Au5In in R32
functional: AM05
density of states within about 0.2 eV of the Fermi level: 0.299 states/eV per atom

monoclinic Mo₃Ta₂V₂ in C2/m, no. 12
functional: AM05
density of states within about 0.2 eV of the Fermi level: 0.770 states/eV per atom

hexagonal Ga₃Co₂Ti₃ in P6̄2m, no. 189
functional: r²SCAN
density of states within about 0.2 eV of the Fermi level: 0.478 states/eV per atom

hexagonal titanium diselenide (TiSe₂) in P6₃mc, no. 186, 4 GPa
functional: r²SCAN+rVV10
density of states within about 0.2 eV of the Fermi level: 0.295 states/eV per atom

cubic Ga₇Ti in Fm3̄m, no. 225
functional: HSEsol
density of states within about 0.2 eV of the Fermi level: 0.456 states/eV per atom

Ca2La2Pd2CuAg in Cm, at 1 GPa
functional: rev-vdW-DF2
density of states within about 0.2 eV of the Fermi level: 0.682 states/eV per atom

orthorhombic NiPtCoSi₃ in Pmm2, no. 25, uniaxial [100] strain of -1.2%
functional: HSE06
density of states within about 0.2 eV of the Fermi level: 0.370 states/eV per atom

hexagonal ZnCuAs in P6₃mc, no. 186, (112̄0)-plane biaxial strain: -4.5%, cell clamped out of plane
functional: SCAN+rVV10
density of states within about 0.2 eV of the Fermi level: 0.064 states/eV per atom